At the PBEsol on rescaled r²SCAN geometries level, an isolated 0.64 nm thick (110) slab of cubic AuAl$_2$ in Fm$\bar{3}$m (3-monolayer film, J ∥ [1$\bar{1}$0], 300 K) (remark: not checked against measurements) shows a ballistic conductance per unit width at E − E$_F$ = -0.2 eV of 6.23 G₀/nm, a ballistic conductance per unit width at E − E$_F$ = -0.1 eV of 6.18 G₀/nm, a ballistic conductance per unit width at E − E$_F$ = +0.1 eV of 6.27 G₀/nm and a ballistic conductance per unit width at E − E$_F$ = +0.2 eV of 6.60 G₀/nm.